Simulation summary

Fe3Li4NiO8 [C2/m, #12]; r2SCAN+U; formation energy from the elements -1.8 eV atom⁻¹
N3Zr4 [R-3m, #166]; r²SCAN; formation energy from the elements -1.7 eV atom⁻¹
F3Hg3O2Tl [Pc, #7]; r2SCAN+rVV10; formation energy from the elements -1.2 eV atom⁻¹
Ag2CuTe3Tl3 [P-62m, #189]; r2SCAN+rVV10; formation energy from the elements -0.2 eV atom⁻¹